Computed values

formula & symmetry & method & magnetic moment per atom [μ_B/atom] \\
\hline
Cs2AgBi & Cmcm, #63 & DFT-PBE & 0.00 \\
Mg2BN2Cl & C2/m, #12 & DFT-r2SCAN & 0.00 \\